Calculated properties

bare Mo(110), reaction C8H17S* → C8H17* + S* at a full inhibitor layer of 1-octanethiol (bound by OctSH → C8H17S* + ½ H2; 5.9 per nm²), 1.54 nm² cell / rev-vdW-DF2//r²SCAN+rVV10 (remark: r2SCAN+rVV10 missed its lab check on layers' densities and losses; the products may lie far above their lowest places) / reaction energy (to the adsorbed products): 0.18 eV
clean W(110), reaction Ru(tmm)(CO)3 → C7H5O3Ru* + H* (by C-H scission; Ru(tmm)(CO)3 = tricarbonyl(trimethylenemethane)ruthenium) at a full inhibitor layer of pyridine (bound by pyridine → C5H4N* + ½ H2; 4.7 per nm²), surface cell area 1.48 nm², p = 10 Pa / transition-state theory on r²SCAN+rVV10 (remark: not checked against measurements; assumes that the H is carried off; from a constrained structure, not a true saddle; the inhibitors move aside, over an unknown barrier; the top may be a constrained point on the way into the layer; with estimated vibrations) / log10 of the net rate per site in s⁻¹, ignoring competing reactions (150 °C): -25.4 / log10 of the net rate per site in s⁻¹, ignoring competing reactions (250 °C): -21.2
amorphous HfO2 with 6.7 OH per nm², reaction O-H* + Hf(MeCp)2Me(OMe) → O-Hf(MeCp)2Me* + MeOH (Hf(MeCp)2Me(OMe) = methoxo(methyl)bis(methylcyclopentadienyl)hafnium) at a full inhibitor layer of ethanol (bound by EtOH + OH* → C2H5O* + H2O; 5.9 per nm²), less one molecule per cell,, 1.19 nm² cell / r²SCAN+rVV10 (remark: a spectator ligand has slipped on or left its metal; one patch of a glass that a learned potential made) / Bader charge of the reacting H atom at the transition state: 0.62 e / Bader charge of the reacting Hf atom at the transition state: 2.31 e
clean (100) surface of TiN, reaction Ru(EtCp)2 → C14H17Ru* + H* (by C-H scission, on the surface's metal atoms; Ru(EtCp)2 = bis(ethylcyclopentadienyl)ruthenium) at a full inhibitor layer of butylsilane (bound by SiH3(nBu) → SiC4H11* + ½ H2; 5.6 per nm²), surface cell area 1.78 nm², p = 10 Pa / transition-state theory on optB88-vdW//r²SCAN+rVV10 (remark: not checked against measurements; a structure isn't fully relaxed; from a constrained structure, not a true saddle; the inhibitors move aside, over an unknown barrier; with estimated vibrations) / Arrhenius activation energy of the reaction from the adsorbed state (250 °C): 6.73 eV / log10 of the rate constant of the reaction from the adsorbed state in s⁻¹ (250 °C): -51.3 / log10 of the reaction probability per collision (250 °C): -64.6
methylated amorphous SiO2 (a model of SiOCH), with 2.8 Si-CH3 and 1.4 OH per nm², dicobalt hexacarbonyl tert-butylacetylene adsorbed, 1.45 nm² cell, gas at 10 Pa / transition-state theory on ωB97M-V//r²SCAN+rVV10 (remark: not checked against measurements; its electronic state is in doubt; one patch of a glass that a learned potential made; the slab may have a lower form) / log10 of the equilibrium fractional coverage by the intact molecule, ignoring reactions (250 °C): -7.6
NH₂/NH-terminated amorphous Si₃N₄ (4.3 NH₂/nm², 4.3 NH/nm²), reaction N-H* + Ru(EtCp)2 → N-Ru(EtCp)* + EtCpH (Ru(EtCp)2 = bis(ethylcyclopentadienyl)ruthenium) at a full inhibitor layer of 1,2-ethanedithiol (bound by ethanedithiol + NH2* → C2H5S2* + NH3; 3.4 per nm²), less one molecule per cell,, surface cell area 1.16 nm², p = 10 Pa / transition-state theory on rev-vdW-DF2//r²SCAN+rVV10 (remark: not checked against measurements; a lower path may exist; an unconfirmed saddle; its edge-sharing tetrahedra may be unusually reactive; one patch of a glass that a learned potential made; the reference layer relaxed to a lower form; the separated products may be too high; the slab has a lower form; with estimated vibrations) / log10 of the net rate per site in s⁻¹, ignoring competing reactions (150 °C): -26.5 / log10 of the net rate per site in s⁻¹, ignoring competing reactions (250 °C): -21.8 / log10 of the net rate per site in s⁻¹, ignoring competing reactions (350 °C): -18.5
clean Cu(111), reaction [C6H6N]* + SiH3(NSi2H6) → NSi2H6* + [C6H6N]SiH3 at a full inhibitor layer of aniline (bound by aniline → C6H6N* + ½ H2; 5.4 per nm²), 1.48 nm² surface unit cell / r²SCAN+rVV10 (remark: not checked against measurements; a surface atom is drawn up, over an unknown barrier; an inhibitor lifts off the surface, over an unknown barrier; from a constrained structure, not a true saddle) / transition-state energy (relative to the separated reactants): 2.43 eV / activation barrier (from the adsorbed state): 2.75 eV
bare Ru(0001), tricarbonyl(trimethylenemethane)ruthenium adsorbed on a full inhibitor layer of octylphosphonic acid (bound by OctPO3H2 → PC8H18O3* + ½ H2; 5.7 per nm²), less one molecule per cell,, 1.57 nm² cell / r²SCAN+rVV10 (remark: the reference layer relaxed to a lower form) / shortest distance from the molecule's H to an inhibitor's H: 2.08 Å / height of the precursor's Ru above the undisturbed layer's top heavy atom: 0.1 Å / net Bader charge of the adsorbed molecule: -0.01 e